Simulation summary

Formula & Space group & System & Functional & Remark & CBM depth below vacuum [eV] \\
\hline
HfC & P63mc & (10-10) surface, 9.8 Å film & DFT-PBEsol & - & 3.39 \\
phenacite-type trigermanium tetranitride (0001) surface & - & 4.7 Å thick layer & DFT (LDA) & - & 6.13 \\
naumannite (disilver selenide) & - & (001) slab, 15.4 Å thick layer & DFT-HSE06 & - & 5.25 \\
InGa2Al2Sb5 & Imm2 & (100) surface, 4.5 Å film & PBE+D3 & - & 3.73 \\
Bi2InSbTe6 & - & substitutional sulfur on the tellurium site (STe) (site 2 of 6) in a sheet, 1 out of 12 & DFT-PBEsol & doubtful & 4.76 \\
PbSiGe2 (11-20) surface & #160 & 4.2 Å thick layer & DFT (LDA) & - & 4.46 \\
Mg3Se2S & Cmc21 & (010) surface, 3.6 Å film & HSE06@PBE & - & 2.69 \\
sodium bismuth disulfide (100) surface & #43 & 10.2 Å thick layer & DFT-PBE & - & 3.87 \\
sinoite (disilicon dinitride oxide) & - & (110) slab, 18.9 Å thick layer & PBE+D3(BJ) & - & 2.95 \\
diamond (carbon) & - & (111) slab, hydrogen-terminated film, 6.2 Å thick & MS2 & - & 0.65 \\
Janus SnSSe & P3m1 & sheet, 2 layers & DFT-HSE06 & doubtful & 4.88 \\
ordered NiCl1.5Br0.5 & #12 & 2D slab, 2L & DFT (LDA) & - & 5.66 \\